Computed values

| formula | system | theory | binding energy of occupied level 1 (counted from the highest, with levels of like energy grouped) [eV] | binding energy of occupied level 2 (counted from the highest, with levels of like energy grouped) [eV] | binding energy of occupied level 3 (counted from the highest, with levels of like energy grouped) [eV] | binding energy of occupied level 4 (counted from the highest, with levels of like energy grouped) [eV] | binding energy of occupied level 5 (counted from the highest, with levels of like energy grouped) [eV] | binding energy of occupied level 6 (counted from the highest, with levels of like energy grouped) [eV] |
|---|---|---|---|---|---|---|---|---|
| gaseous BMeI2 | name: diiodo(methyl)borane | G0W0@ωB97X-D3(BJ)//ωB97X-D3(BJ) | 9.5 | 9.9 | 10.1 | 10.8 | 11.7 | 12.9 |